DFT results

When Cu$_{\mathrm{i}}^{0}$ in hexagonal ordered Mg$_{0.5}$Zn$_{0.5}$O [#186] (vs. pure elements, 32 atoms/cell) is calculated with SCAN (remark: doubtful: it includes the strain energy of another functional's geometry), the defect formation energy is 4.3 eV.
We ran r2SCAN on Sr$_{\mathrm{Ba}}$ in cubic LiBa$_{4}$Sb$_{3}$O$_{12}$ [#229] (1 of 8 replaced) and found that its cell length a is 8.215 Å, its average bond length at the dopant site (12 nearest neighbors) is 2.867 Å and its atomic volume change ΔΩ/Ω$_{0}$ is -0.870 %.
We ran optPBE-vdW on a (110)-oriented monoclinic ZrTi$_{4}$Mn surface [#12] (7.8 Å thin film) (remark: doubtful: the cells may differ in a second way, such as a distortion that only some of them made, so their differences needn't come from the stated change) and found that its density of states within about 0.2 eV of the Fermi energy is 1.479 states/eV per atom.
When cubic Mn$_{2}$AuS$_{4}$ [#227] is calculated with PBEsol, the density of states within about 0.4 eV of the Fermi energy is 0.537 states/eV per atom, the spin polarisation of the electronic states near the Fermi level is -61.81 % and the largest on-site spin moment is 2.355 μB.
When S$_{\mathrm{Sb}}$ in a sheet of SbSeO (1 of 10 replaced) is calculated with PBEsol, the calculated maximum bandgap in the neighbourhood of the Fermi energy is 0.678 eV and the calculated electronic gap between occupied and empty levels is 0.381 eV.
When Au2In6Sn [P-3m1] is calculated with SevenNet-0 (machine-learned potential), the Voigt–Reuss–Hill shear modulus is 5.10 GPa, the Hill Young's modulus E$_{H}$ is 14.67 GPa, the elastic stiffness coefficient c$_{11}$ is 46.53 GPa, the elastic stiffness coefficient c$_{12}$ is 34.32 GPa, the elastic stiffness coefficient c$_{13}$ is 37.05 GPa and the elastic stiffness coefficient c$_{33}$ is 46.18 GPa.
When Bi substituting for Hf in TlCuHfS3 [Cmcm] (1 in 6) is calculated with r2SCAN, the cell length a is 3.745 Å, the lattice constant b is 14.24 Å, the c is 9.907 Å, the average bond length at the dopant site (6 nearest neighbors) is 2.767 Å and the atomic volume change ΔΩ/Ω$_{0}$ is 2.591 %.
When v$_{\mathrm{Si}}^{0}$ in tetragonal V$_{2}$MoSi [#131] (32-atom supercell) is calculated with r2SCAN, the mean outward relaxation of the nearest neighbours around the defect is 0.009 Å and the largest host-atom relaxation distance is 0.066 Å.